LaYCu2O4 in P-3m1; r²SCAN; frequency of the most intense IR-active phonon: 297 cm-1; IIR of the strongest band: 2482 km/mol; total integrated IR intensity: 4453 km/mol; highest longitudinal-optic (LO) polar mode frequency: 712 cm-1
AgSc₅S₈ in F-43m; r²SCAN; frequency of the most intense IR-active phonon: 328 cm-1; IIR of the strongest band: 3551 km/mol; total integrated IR intensity: 8819 km/mol; highest longitudinal-optic (LO) polar mode frequency: 401 cm-1